Relaxed structures from a DFT study of an N vacancy near the interface of Si3N4 on the polar faces of Al0.25Ga0.75N

They can include metastable forms and reference structures, such as a clean host or a free molecule. Learned potentials proposed many of the starting structures, and made any amorphous part.

A periodic cell (Al20Ga55H21N145Si50, charge +2, net moment 1 μB), relaxed in r2SCAN:
291
Lattice="11.4786 0 0 -0.4415 11.4701 0 -0.3003 -0.2072 23.7841" pbc="T T T"
H 7.274 10.316 0.024
N 10.193 1.202 0.477
N 0.04 6.633 0.543
N 9.173 4.41 0.684
N 6.988 1.984 0.793
N 3.831 2.717 0.835
N 0.748 3.525 0.84
N 6.088 5.03 0.771
N 2.123 8.9 0.842
N 10.559 9.682 0.824
N 4.303 11.081 0.777
N 8.302 7.372 0.926
N 5.243 8.045 0.916
N 1.633 0.419 0.955
N 3.099 5.808 0.964
N 7.466 10.424 1.01
Ga 8.742 2.499 1.233
Al 0.401 1.682 1.349
Ga 10.138 7.859 1.327
Al 9.247 10.971 1.309
Ga 6.533 0.279 1.417
Ga 3.359 0.896 1.43
Ga 5.684 3.192 1.393
Ga 10.95 4.875 1.397
Ga 7.833 5.572 1.444
Al 4.764 6.272 1.448
Ga 1.786 7.053 1.37
Al 0.836 10.189 1.408
Ga 2.575 4.096 1.452
Ga 6.985 8.634 1.544
Ga 3.899 9.333 1.491
N 9.225 10.938 3.237
N 0.353 1.758 3.271
N 8.788 2.518 3.255
N 10.961 4.849 3.317
N 10.098 7.844 3.3
N 0.855 10.077 3.327
N 6.525 0.207 3.374
N 3.489 0.956 3.383
N 5.658 3.324 3.36
N 2.572 4.056 3.406
N 7.823 5.55 3.378
N 4.823 6.332 3.379
N 1.729 7.115 3.378
N 3.894 9.322 3.423
N 6.947 8.615 3.462
Ga 1.681 0.449 3.901
Ga 10.095 1.246 3.932
Ga 6.995 2.016 3.916
Ga 9.201 4.286 3.942
Al 3.038 5.83 3.908
Ga 10.543 9.651 3.922
Ga 3.898 2.755 3.976
Ga 0.801 3.52 3.956
Al 6.083 5.057 3.968
Ga -0.036 6.612 3.985
Ga 8.33 7.344 3.97
Al 5.211 8.081 4.007
Al 2.133 8.859 3.988
Ga 7.453 10.439 3.958
Ga 4.34 11.146 4.024
N 2.993 5.846 5.848
N 1.689 0.463 5.888
N 10.094 1.23 5.894
N 6.985 1.959 5.901
N 3.89 2.752 5.927
N 0.769 3.547 5.921
N 9.248 4.302 5.91
N 6.103 5.044 5.867
N 8.33 7.362 5.936
N 5.189 8.133 5.902
N 2.16 8.856 5.899
N 10.531 9.649 5.893
N 7.419 10.457 5.929
N -0.039 6.564 5.957
N 4.366 11.132 5.985
Al 6.54 0.218 6.518
Ga 3.448 0.966 6.546
Ga 0.384 1.74 6.543
Ga 8.757 2.496 6.499
Ga 5.662 3.253 6.517
Ga 2.565 4.052 6.506
Al 10.981 4.801 6.515
Ga 7.868 5.549 6.47
Ga 4.764 6.32 6.502
Al 1.72 7.1 6.479
Ga 10.114 7.876 6.517
Ga 6.966 8.653 6.476
Al 3.886 9.374 6.512
Ga 0.832 10.151 6.534
Ga 9.209 10.923 6.528
N 6.535 0.216 8.434
N 10.989 4.795 8.424
N 1.72 7.102 8.38
N 3.917 9.333 8.411
N 3.42 1.002 8.52
N 0.415 1.702 8.526
N 8.754 2.506 8.454
N 5.628 3.284 8.486
N 2.607 4.008 8.478
N 7.822 5.557 8.456
N 4.821 6.317 8.475
N 10.084 7.911 8.526
N 6.941 8.629 8.477
N 0.84 10.192 8.521
N 9.21 10.921 8.491
Ga 8.294 7.357 8.892
Ga 9.206 4.303 9.01
Al 6.084 5.027 9.028
Ga -0.031 6.596 9.009
Al 5.198 8.088 9.011
Ga 10.09 1.242 9.097
Ga 6.976 2.002 9.076
Al 3.892 2.756 9.087
Ga 0.845 3.513 9.12
Ga 3.013 5.81 9.072
Ga 2.149 8.864 9.1
Ga 7.432 10.431 9.065
Ga 4.304 11.14 9.052
Al 1.718 0.459 9.154
Ga 10.559 9.72 9.176
N 9.19 4.331 10.944
N 6.103 4.995 10.929
N -0.005 6.644 10.943
N 5.197 8.083 10.907
N 10.068 1.299 11.046
N 3.895 2.768 10.993
N 2.964 5.835 11.027
N 7.452 10.406 11.038
N 4.266 11.05 10.999
N 1.692 0.466 11.086
N 7.041 1.983 11.057
N 0.812 3.501 11.127
N 2.176 8.809 11.076
N 10.567 9.8 11.207
Ga 10.975 4.863 11.532
Ga 6.454 0.184 11.591
Al 8.789 2.567 11.573
Ga 5.647 3.197 11.642
Ga 7.791 5.463 11.628
Ga 4.762 6.266 11.559
Ga 6.87 8.692 11.586
Al 3.911 9.283 11.608
Ga 3.478 0.976 11.708
Al 0.352 1.712 11.652
Al 1.705 7.068 11.679
Ga 10.36 7.996 11.684
Ga 2.598 4.052 11.788
Ga 9.132 11.055 11.796
Ga 0.999 10.162 11.889
H 0.222 1.492 13.224
H 3.72 1.12 13.282
N 6.105 0.004 13.418
N 8.951 2.954 13.372
N 10.813 5.201 13.449
N 5.023 6.091 13.441
N 6.989 8.245 13.395
N 8.111 5.782 13.458
N 1.395 7.164 13.537
N 10.005 7.814 13.489
N 4.066 8.69 13.543
N 5.573 3.136 13.715
N 2.946 4.282 13.653
N 9.035 -0.001 13.799
N 1.583 9.841 13.809
H 6.544 3.381 13.941
H -0.001 4.525 13.877
Si 9.182 4.562 13.933
Si 8.408 7.425 13.999
Si 5.476 7.598 14.042
H 4.278 9.617 13.951
Si -0.187 6.82 14.14
Si 4.548 4.644 14.216
H 0.447 2.642 14.302
Si 2.389 8.352 14.322
H 9.337 10.986 14.367
Si 5.599 1.337 14.455
Si 6.967 11.2 14.491
Si 8.845 1.735 14.567
N 0.547 3.397 14.992
N 7.266 1.396 15.132
Si 2.172 3.899 15.124
Si 0.898 10.612 15.11
N 1.525 0.813 15.37
N 10.67 10.65 15.522
N 9.202 4.331 15.594
N 3.376 2.74 15.696
N 5.698 7.661 15.737
N 8.467 7.86 15.691
N 4.66 0.462 15.761
N 10.098 1.842 15.761
N 6.595 10.175 15.773
N 4.711 4.839 15.937
N -0.384 6.792 15.867
Si 10.619 3.46 16.034
N 2.813 8.045 15.993
Si -0.101 0.809 16.141
Si 3.022 1.182 16.143
H 9.037 5.113 16.217
N 1.948 5.259 16.238
Si 7.041 8.593 16.301
Si 4.375 7.928 16.744
N 1.284 10.015 16.738
Si 4.54 3.347 16.842
Si 9.803 7.587 16.755
Si 5.271 10.865 16.782
H 6.437 2.079 16.935
Si 0.503 5.749 17.017
Si 3.442 5.397 17.053
Si -0.368 10.198 17.15
N 4.247 9.574 17.372
N 11.072 4.213 17.468
Si 2.509 9.167 17.458
N 5.697 2.368 17.579
H 6.811 6.042 17.689
N 2.592 1.358 17.785
N 10.292 8.918 17.786
N -0.145 0.315 17.855
N 9.394 6.431 17.933
N 4.06 6.704 17.944
N 6.849 0.12 18.024
N 3.488 4.006 18.046
N 7.086 8.767 18.004
H 2.045 0.617 18.199
N 0.604 6.753 18.438
H 8.727 2.143 18.545
Si 7.924 5.989 18.651
Si 7.371 10.364 18.738
Si 2.671 2.735 18.796
Si 10.06 3.885 18.917
Si 5.909 1.279 19.015
N 9.648 2.206 18.971
N 8.356 4.427 19.198
Si 10.565 6.512 19.226
N 2.107 8.852 19.185
Si 10.362 0.685 19.28
N 8.978 10.673 19.354
Si 10.107 9.297 19.498
Si 6.501 8.125 19.577
Si 4.276 6.279 19.678
N 4.977 -0.065 19.807
N 1.298 3.03 19.824
Si 1.605 7.271 19.797
N 10.932 4.98 19.931
N 3.82 2.301 19.971
N 5.424 4.904 20.015
N 2.564 5.863 20.122
N 7.498 6.862 20.1
N 4.891 7.926 20.12
N 6.404 2.477 20.232
N 9.896 7.771 20.166
N 6.64 9.754 20.172
Si 7.111 4.046 20.299
N 2.14 0.323 20.36
N -0.029 9.891 20.444
Si 1.717 10.068 20.434
Si 1.128 4.656 20.473
Si 4.896 3.372 20.614
Si 3.774 0.741 20.651
Si 4.779 9.736 20.659
Si 1.125 1.597 20.911
N 10.986 0.936 20.997
H -0.39 10.702 20.964
Si 8.694 7.374 21.326
N 0.703 7.372 21.413
H 0.162 8.236 21.372
N 3.136 9.88 21.528
Si 7.26 10.095 21.774
N 8.365 0.284 22.011
N 7.346 4.326 22.037
N 0.776 4.832 22.186
N 9.547 6.032 22.218
N 8.206 8.748 22.179
H 7.556 0.836 22.323
N 4.07 0.944 22.33
N 4.506 3.651 22.269
N 5.529 10.147 22.262
Si 9.803 1.259 22.371
N 1.665 2.297 22.398
N 10.105 3.038 22.379
H 5.468 6.147 22.397
Si -0.163 6.245 22.501
Si 8.956 4.408 22.69
Si 5.762 4.756 22.798
Si 4.048 10.829 22.809
Si 3.421 2.415 22.897
Si 0.368 3.352 22.898
H 1.898 8.674 23.604
H 10.204 9.45 23.583
H 7.943 7.324 23.698
H 4.976 7.897 23.679

A periodic cell (Al20Ga55H21N145Si50, charge +3), relaxed in r2SCAN:
291
Lattice="11.4786 0 0 -0.4415 11.4701 0 -0.3003 -0.2072 23.7841" pbc="T T T"
H 7.267 10.3 0.029
N 10.192 1.202 0.476
N 0.038 6.634 0.546
N 9.173 4.41 0.687
N 6.988 1.984 0.794
N 3.83 2.717 0.835
N 0.747 3.524 0.84
N 6.089 5.031 0.772
N 2.124 8.901 0.838
N 10.558 9.68 0.826
N 4.302 11.082 0.777
N 8.301 7.372 0.935
N 5.246 8.047 0.921
N 1.633 0.42 0.957
N 3.098 5.808 0.968
N 7.463 10.42 1.014
Ga 8.743 2.498 1.226
Al 0.399 1.683 1.346
Ga 10.137 7.857 1.329
Al 9.245 10.971 1.301
Ga 6.532 0.279 1.411
Ga 3.36 0.896 1.426
Ga 5.683 3.192 1.387
Ga 2.573 4.095 1.448
Ga 10.951 4.875 1.392
Ga 7.833 5.572 1.446
Al 4.764 6.273 1.443
Ga 1.787 7.054 1.363
Al 0.836 10.189 1.402
Ga 3.899 9.335 1.487
Ga 6.987 8.632 1.553
N 9.224 10.942 3.233
N 0.352 1.76 3.271
N 8.787 2.517 3.253
N 10.963 4.849 3.314
N 10.095 7.845 3.313
N 0.855 10.079 3.324
N 6.523 0.21 3.371
N 3.489 0.957 3.382
N 5.657 3.325 3.357
N 2.571 4.057 3.405
N 7.824 5.553 3.39
N 4.823 6.334 3.377
N 1.73 7.118 3.376
N 3.892 9.325 3.421
N 6.949 8.615 3.479
Ga 1.681 0.451 3.891
Ga 10.095 1.248 3.926
Ga 6.993 2.019 3.907
Ga 9.206 4.282 3.93
Al 3.037 5.831 3.898
Ga 10.545 9.659 3.909
Ga 7.454 10.449 3.947
Ga 3.897 2.756 3.969
Ga 0.802 3.52 3.95
Al 6.077 5.057 3.958
Ga -0.03 6.609 3.974
Ga 8.331 7.345 3.977
Al 5.203 8.082 3.999
Al 2.132 8.861 3.983
Ga 4.34 11.148 4.018
N 2.995 5.848 5.846
N 1.689 0.467 5.884
N 10.095 1.231 5.893
N 6.984 1.966 5.9
N 3.887 2.754 5.925
N 0.769 3.55 5.92
N 9.254 4.296 5.904
N 6.091 5.043 5.861
N 5.176 8.135 5.897
N 2.156 8.859 5.898
N 10.535 9.663 5.885
N 7.419 10.472 5.923
N -0.03 6.56 5.951
N 8.329 7.364 5.988
N 4.365 11.135 5.985
Ga 7.858 5.511 6.434
Ga 6.936 8.685 6.439
Al 6.536 0.229 6.512
Ga 3.447 0.969 6.538
Ga 0.385 1.744 6.536
Ga 8.757 2.493 6.493
Ga 5.655 3.251 6.509
Ga 2.564 4.054 6.498
Al 10.983 4.801 6.511
Ga 4.76 6.322 6.497
Al 1.726 7.101 6.473
Ga 10.155 7.889 6.481
Al 3.878 9.381 6.508
Ga 0.835 10.161 6.526
Ga 9.21 10.928 6.522
N 6.534 0.222 8.435
N 10.984 4.801 8.427
N 7.817 5.547 8.443
N 1.721 7.104 8.378
N 3.915 9.338 8.411
N 3.419 1.006 8.516
N 0.414 1.707 8.525
N 8.754 2.51 8.454
N 5.625 3.289 8.485
N 2.605 4.014 8.475
N 4.823 6.326 8.478
N 10.098 7.918 8.518
N 6.933 8.643 8.472
N 0.837 10.197 8.519
N 9.208 10.923 8.491
Ga 8.301 7.363 8.573
Ga 9.206 4.305 9.007
Al 6.081 5.032 9.019
Ga -0.029 6.597 9.005
Al 5.196 8.097 9.008
Ga 4.301 11.146 9.044
Al 1.718 0.465 9.146
Ga 10.092 1.246 9.091
Ga 6.974 2.01 9.065
Al 3.888 2.76 9.077
Ga 0.844 3.517 9.116
Ga 3.014 5.812 9.066
Ga 2.144 8.868 9.091
Ga 7.433 10.44 9.057
Ga 10.558 9.728 9.171
N 9.186 4.328 10.947
N 6.089 4.998 10.926
N 0.005 6.644 10.943
N 5.184 8.099 10.911
N 10.074 1.296 11.044
N 3.882 2.77 10.986
N 2.972 5.835 11.024
N 7.458 10.435 11.039
N 4.266 11.057 10.998
N 1.696 0.476 11.081
N 7.041 2.004 11.053
N 0.807 3.508 11.126
N 2.159 8.812 11.073
N 10.569 9.818 11.21
Ga 10.975 4.867 11.542
Ga 6.444 0.227 11.588
Al 8.801 2.553 11.574
Ga 5.62 3.183 11.643
Ga 4.758 6.274 11.567
Al 3.879 9.295 11.608
Ga 3.474 0.984 11.708
Al 0.355 1.718 11.651
Ga 7.734 5.277 11.726
Al 1.723 7.061 11.678
Ga 6.718 8.864 11.686
Ga 2.591 4.055 11.791
Ga 10.513 8.045 11.75
Ga 9.141 11.067 11.818
Ga 1.018 10.191 11.897
H 0.222 1.487 13.221
H 3.725 1.119 13.281
N 6.115 -0.003 13.413
N 8.953 2.958 13.373
N 5.032 6.074 13.441
N 6.988 8.215 13.382
N 10.826 5.195 13.459
N 8.13 5.774 13.469
N 1.392 7.17 13.532
N 10.015 7.805 13.497
N 4.069 8.682 13.541
N 5.567 3.127 13.71
N 2.94 4.282 13.653
N 9.041 -0.002 13.804
N 1.59 9.846 13.807
H 6.538 3.367 13.944
H 0.013 4.514 13.888
Si 9.207 4.556 13.957
Si 8.417 7.425 14.001
H 4.282 9.604 13.961
Si 5.468 7.577 14.055
Si 4.542 4.632 14.222
Si -0.177 6.807 14.161
H 0.449 2.633 14.313
Si 2.39 8.353 14.328
H 9.346 10.989 14.38
Si 5.591 1.327 14.459
Si 6.972 11.205 14.5
Si 8.847 1.738 14.575
N 0.546 3.392 14.997
N 7.264 1.399 15.128
Si 2.171 3.894 15.131
Si 0.9 10.612 15.113
N 1.525 0.811 15.368
N 10.672 10.645 15.52
N 9.207 4.322 15.612
N 3.381 2.736 15.692
N 5.701 7.656 15.74
N 8.469 7.858 15.687
N 4.659 0.454 15.759
N 10.101 1.837 15.763
N 6.595 10.169 15.768
N 4.711 4.835 15.937
N -0.383 6.785 15.876
N 2.816 8.041 15.991
Si -0.099 0.803 16.146
Si 3.021 1.18 16.145
Si 10.626 3.451 16.051
H 9.039 5.1 16.24
N 1.948 5.258 16.238
Si 7.043 8.591 16.307
N 1.285 10.008 16.735
Si 4.542 3.344 16.846
Si 9.803 7.584 16.762
Si 4.375 7.924 16.75
Si 5.272 10.861 16.788
H 6.443 2.081 16.943
Si 0.507 5.742 17.03
Si 3.442 5.394 17.056
Si -0.367 10.192 17.151
N 4.247 9.569 17.371
N 11.081 4.208 17.478
Si 2.509 9.164 17.465
N 5.696 2.363 17.58
H 6.813 6.036 17.692
N 2.59 1.357 17.784
N 10.29 8.915 17.787
N -0.144 0.31 17.855
N 9.394 6.425 17.935
N 4.06 6.701 17.945
N 6.848 0.116 18.023
N 3.486 4.002 18.044
N 7.087 8.764 18.006
H 2.049 0.614 18.203
N 0.604 6.752 18.442
H 8.714 2.145 18.581
Si 7.924 5.984 18.657
Si 7.372 10.362 18.741
Si 2.671 2.732 18.8
Si 10.062 3.881 18.928
Si 5.905 1.276 19.019
N 9.652 2.203 18.969
N 8.359 4.424 19.204
Si 10.565 6.51 19.232
N 2.107 8.85 19.186
Si 10.363 0.681 19.282
N 8.979 10.671 19.354
Si 10.106 9.295 19.502
Si 6.501 8.122 19.582
Si 4.277 6.275 19.683
N 4.976 -0.071 19.807
N 1.301 3.028 19.827
Si 1.606 7.27 19.803
N 10.935 4.979 19.937
N 3.827 2.295 19.965
N 5.425 4.9 20.015
N 2.566 5.861 20.124
N 7.498 6.859 20.104
N 4.891 7.923 20.12
N 6.407 2.473 20.234
N 9.893 7.769 20.168
N 6.641 9.751 20.174
Si 7.112 4.042 20.303
N 2.14 0.322 20.358
N -0.03 9.889 20.444
Si 1.716 10.067 20.437
Si 1.131 4.654 20.478
Si 4.897 3.368 20.615
Si 3.774 0.737 20.652
Si 4.779 9.732 20.662
Si 1.125 1.595 20.913
N 10.986 0.933 20.997
H -0.391 10.7 20.966
Si 8.693 7.373 21.331
N 0.703 7.371 21.414
H 0.162 8.236 21.374
N 3.134 9.878 21.53
Si 7.259 10.094 21.777
N 8.364 0.283 22.01
N 7.345 4.325 22.04
N 0.778 4.832 22.19
N 9.547 6.031 22.221
N 8.205 8.746 22.185
H 7.554 0.838 22.313
N 4.07 0.943 22.33
N 4.505 3.649 22.269
N 5.528 10.145 22.264
Si 9.802 1.258 22.369
N 1.664 2.295 22.399
N 10.104 3.038 22.38
H 5.465 6.147 22.398
Si -0.164 6.244 22.502
Si 8.955 4.407 22.691
Si 5.761 4.756 22.797
Si 4.047 10.828 22.809
Si 3.42 2.414 22.896
Si 0.367 3.351 22.897
H 1.9 8.675 23.6
H 10.202 9.443 23.585
H 7.941 7.327 23.707
H 4.986 7.903 23.684

A periodic cell (Al20Ga55H21N145Si50, charge -4, net moment 1 μB), relaxed in r2SCAN:
291
Lattice="11.4786 0 0 -0.4415 11.4701 0 -0.3003 -0.2072 23.7841" pbc="T T T"
H 7.478 10.531 0.091
N 0.012 6.61 0.533
N 9.127 4.39 0.712
N 6.917 1.98 0.84
N 3.782 2.703 0.814
N 0.732 3.476 0.824
N 6.041 5.016 0.762
N 4.259 11.069 0.784
N 10.019 1.219 0.88
N 8.264 7.364 0.917
N 5.196 8.035 0.911
N 2.073 8.895 0.866
N 10.498 9.7 0.913
N 3.061 5.793 0.957
N 1.591 0.414 1.054
N 7.437 10.429 1.096
Ga 10.104 7.848 1.325
Al 0.322 1.661 1.413
Ga 8.659 2.486 1.351
Ga 5.62 3.183 1.407
Ga 2.52 4.074 1.439
Ga 10.923 4.822 1.38
Ga 7.801 5.564 1.437
Al 4.724 6.26 1.447
Ga 1.746 7.034 1.379
Ga 6.49 0.271 1.46
Ga 3.321 0.892 1.455
Ga 6.947 8.633 1.525
Ga 3.857 9.324 1.51
Al 0.786 10.182 1.466
Al 9.192 10.971 1.522
N 0.326 1.748 3.34
N 10.937 4.824 3.304
N 10.074 7.819 3.297
N 6.492 0.184 3.415
N 3.468 0.943 3.407
N 8.717 2.517 3.358
N 5.61 3.311 3.367
N 2.542 4.045 3.401
N 7.785 5.538 3.366
N 4.79 6.322 3.369
N 1.705 7.099 3.379
N 6.911 8.598 3.445
N 3.868 9.303 3.438
N 0.829 10.05 3.372
N 9.188 10.893 3.394
Ga 1.652 0.432 3.938
Al 3.011 5.814 3.926
Ga 10.055 1.241 3.991
Ga 6.941 2.002 3.974
Ga 3.86 2.746 4.004
Ga 0.775 3.51 3.989
Ga 9.17 4.284 3.967
Al 6.049 5.044 3.97
Ga -0.067 6.585 3.997
Ga 8.298 7.331 3.977
Al 5.197 8.063 4.032
Al 2.111 8.835 4.023
Ga 10.524 9.605 3.998
Ga 7.405 10.397 4.04
Ga 4.31 11.128 4.063
N 6.063 5.019 5.841
N 1.672 0.435 5.916
N 10.076 1.207 5.939
N 6.951 1.929 5.936
N 3.863 2.731 5.941
N 0.759 3.531 5.941
N 9.248 4.282 5.902
N 2.976 5.83 5.852
N -0.049 6.539 5.943
N 8.316 7.328 5.903
N 5.193 8.112 5.914
N 2.156 8.831 5.92
N 10.522 9.612 5.934
N 7.393 10.409 5.985
N 4.345 11.105 6.009
Ga 8.737 2.487 6.527
Ga 5.64 3.242 6.547
Ga 2.549 4.041 6.543
Al 10.966 4.791 6.539
Ga 7.846 5.524 6.485
Ga 4.755 6.304 6.531
Al 1.696 7.077 6.51
Al 6.525 0.181 6.569
Ga 3.429 0.943 6.584
Ga 0.367 1.721 6.581
Ga 10.072 7.832 6.589
Ga 6.991 8.581 6.597
Al 3.889 9.338 6.553
Ga 0.815 10.119 6.59
Ga 9.196 10.888 6.58
N 10.985 4.782 8.422
N 7.777 5.429 8.358
N 1.716 7.085 8.391
N 3.938 9.304 8.434
N 6.527 0.18 8.456
N 3.412 0.981 8.538
N 0.414 1.691 8.547
N 8.745 2.463 8.459
N 5.595 3.241 8.489
N 2.601 3.999 8.497
N 4.816 6.301 8.478
N 10.072 7.879 8.507
N 6.995 8.55 8.539
N 9.214 10.892 8.521
N 0.847 10.177 8.553
Ga 9.179 4.291 9.015
Al 6.085 4.993 9.042
Ga 10.078 1.216 9.123
Ga 6.965 1.974 9.095
Al 3.877 2.739 9.117
Ga 0.825 3.519 9.148
Ga 3.014 5.814 9.109
Ga -0.066 6.61 9.068
Al 5.253 8.065 9.085
Ga 2.161 8.841 9.133
Ga 7.434 10.363 9.122
Ga 4.304 11.113 9.088
Al 1.711 0.444 9.195
Ga 10.546 9.653 9.241
Ga 8.319 7.184 9.344
N 9.2 4.301 10.925
N 6.058 4.95 10.921
N 5.239 8.103 10.947
N 3.881 2.761 11.008
N 2.97 5.863 11.047
N -0.022 6.688 10.97
N 4.254 11.056 11.024
N 1.711 0.5 11.114
N 10.067 1.33 11.056
N 7.02 1.985 11.058
N 0.815 3.522 11.137
N 2.206 8.818 11.09
N 7.426 10.472 11.053
N 10.643 9.884 11.248
Ga 7.83 5.768 11.359
Al 8.767 2.603 11.547
Ga 10.944 4.92 11.491
Ga 4.815 6.295 11.544
Ga 6.463 0.169 11.59
Al 0.347 1.736 11.649
Ga 5.654 3.227 11.621
Ga 9.914 8.075 11.582
Ga 7.219 8.549 11.578
Al 3.963 9.264 11.62
Ga 3.485 0.985 11.723
Al 1.66 7.091 11.675
Ga 9.139 11.05 11.745
Ga 2.603 4.083 11.773
Ga 0.986 10.147 11.873
H 0.211 1.573 13.227
H 3.792 1.159 13.304
N 8.887 2.988 13.346
N 6.089 0.005 13.423
N 10.799 5.231 13.423
N 8.118 5.862 13.351
N 5.049 6.137 13.445
N 10.042 7.886 13.52
N 6.997 8.371 13.517
N 2.986 4.306 13.646
N 1.427 7.153 13.556
N 4.089 8.695 13.571
N 5.592 3.153 13.713
N 9.011 0.024 13.777
H -0.01 4.567 13.833
Si 9.132 4.622 13.845
N 1.672 9.838 13.787
H 6.575 3.389 13.895
Si 8.43 7.476 13.971
Si 5.525 7.646 14.042
H 4.281 9.634 13.956
Si -0.196 6.869 14.092
H 0.481 2.714 14.241
Si 4.595 4.683 14.181
Si 2.423 8.338 14.311
H 9.333 11.003 14.302
Si 5.603 1.35 14.428
Si 8.823 1.749 14.505
Si 6.961 11.183 14.473
N 0.59 3.427 14.977
Si 0.957 10.611 15.046
N 7.263 1.397 15.123
Si 2.211 3.929 15.108
N 1.576 0.82 15.283
N 10.72 10.644 15.379
N 9.203 4.37 15.529
N 10.126 1.876 15.635
N 3.415 2.766 15.686
N 8.477 7.848 15.715
N 4.673 0.482 15.767
N 5.698 7.673 15.763
N 6.609 10.201 15.802
N 4.76 4.866 15.909
N -0.352 6.798 15.855
Si -0.084 0.819 15.974
Si 10.621 3.494 15.961
N 2.822 8.044 16.012
Si 3.042 1.203 16.1
H 9.068 5.167 16.137
N 1.997 5.261 16.26
Si 7.053 8.601 16.292
Si 9.831 7.587 16.732
N 1.289 10.036 16.698
Si 4.618 3.37 16.788
Si 4.387 7.955 16.756
Si 5.285 10.888 16.787
H 6.495 2.068 16.912
Si 3.505 5.412 17.036
Si 0.529 5.765 16.989
Si -0.384 10.218 17.033
N 11.081 4.242 17.409
Si 2.503 9.186 17.429
N 4.238 9.603 17.372
N 5.772 2.405 17.55
N -0.169 0.339 17.649
N 2.58 1.391 17.731
H 6.843 6.046 17.666
N 10.318 8.94 17.739
N 9.424 6.448 17.938
N 6.822 0.141 18.045
N 3.607 4.026 18.027
N 4.098 6.713 17.951
N 7.073 8.79 18.009
H 1.99 0.681 18.139
H 8.658 2.225 18.223
N 0.625 6.757 18.434
Si 7.948 6.009 18.637
N 9.566 2.247 18.674
Si 2.801 2.747 18.743
Si 10.057 3.894 18.836
Si 7.373 10.394 18.75
Si 5.869 1.32 19.028
Si 10.374 0.784 19.052
N 8.38 4.465 19.213
Si 10.59 6.514 19.23
N 2.116 8.865 19.17
N 8.995 10.727 19.248
Si 10.118 9.349 19.453
Si 6.529 8.144 19.572
Si 4.3 6.286 19.676
N 5.034 -0.134 19.849
N 4.042 2.196 19.81
N 1.542 3.123 19.815
Si 1.62 7.29 19.782
N 10.973 4.948 19.889
N 5.447 4.904 20.032
N 2.598 5.905 20.134
N 7.511 6.865 20.082
N 4.918 7.924 20.126
N 6.48 2.485 20.249
N 9.906 7.806 20.152
N 6.691 9.747 20.208
N 2.226 0.335 20.295
Si 7.155 4.059 20.316
N -0.035 9.959 20.407
Si 1.706 10.092 20.408
N 11.117 1.113 20.492
Si 1.187 4.671 20.471
Si 3.833 0.697 20.64
Si 4.954 3.351 20.604
Si 1.163 1.63 20.747
Si 4.783 9.702 20.68
H -0.372 10.887 20.755
Si 8.711 7.345 21.319
N 0.695 7.352 21.4
H 0.138 8.207 21.372
N 3.105 9.85 21.537
Si 7.24 10.016 21.853
N 7.337 4.335 22.058
N 8.367 0.116 22.243
N 4.476 3.617 22.235
N 0.776 4.78 22.177
N 9.552 5.988 22.19
N 8.158 8.641 22.232
H 7.591 0.777 22.335
N 4.088 0.927 22.322
N 1.661 2.253 22.325
N 5.49 10.058 22.295
H 5.416 6.121 22.397
N 10.091 2.977 22.452
Si -0.17 6.191 22.485
Si 9.998 0.872 22.726
Si 8.971 4.324 22.706
Si 5.737 4.733 22.788
Si 4.022 10.792 22.813
Si 3.368 2.38 22.871
Si 0.307 3.253 22.854
H 1.839 8.688 23.627
H 7.92 7.346 23.687
H 4.925 7.906 23.676
H 10.145 9.589 23.674
